4H-SiC, boron–carbon complex (B_Si–C_Si), 4H polytype, charge 0, spin 1/2, on the quasi-cubic site of Si and the quasi-cubic site of Si, about C1 symmetry, nucleus: Si with 4 C at 1.87 to 1.90 Å, 1.9 Å from the atom with the most spin by PBEsol on HSE06 geometries (remark: the isotropic part lacks core polarization) => ²⁹Si isotropic hf coupling (A_xx + A_yy + A_zz)/3 24.3 MHz, ²⁹Si anisotropic hyperfine parameter b (with A∥ = a + 2b) 0.22 MHz
beta-Si3N4, aluminum–titanium complex (Al_Si–Ti_Si), charge 0, spin 1/2, about C1 symmetry, nucleus: Si with 4 N at 1.72 to 1.77 Å, 1.77 Å from the atom with the most spin, the lower in isotropic coupling's size of 2 such by HSE06 (remark: the isotropic part lacks core polarization) => ²⁹Si isotropic hf coupling (A_xx + A_yy + A_zz)/3 24.8 MHz, ²⁹Si anisotropic hyperfine parameter b (with A∥ = a + 2b) 0.22 MHz
diamond cubic Si in Fd-3m, interstitial chlorine (Cl_i), charge 0, spin 1/2, about C2 symmetry, nucleus: Si with 4 Si at 2.36 Å, 5.04 Å from the atom with the most spin, mean of 2 alike by r²SCAN on HSE06 geometries (remark: the cell is far too small for this state; sensitive to the k-mesh; rough, as it's sensitive to the k-mesh; the isotropic part lacks core polarization) => ²⁹Si isotropic hf coupling (A_xx + A_yy + A_zz)/3 -13.8 MHz, ²⁹Si anisotropic hyperfine parameter b (with A∥ = a + 2b) -0.24 MHz
zinc-blende SiGe in F-43m, interstitial Cr, an ordered alloy, charge +1, spin 5/2, about Td symmetry, nucleus: Si with 4 Ge at 2.39 to 2.47 Å and 1 Cr at 2.51 Å, 2.51 Å from the atom with the most spin, mean of 4 alike by DD-PBE0 on HSE06 geometries (remark: the isotropic part lacks core polarization) => ²⁹Si isotropic hf coupling (A_xx + A_yy + A_zz)/3 7.26 MHz, ²⁹Si anisotropic hyperfine parameter b (with A∥ = a + 2b) 0.65 MHz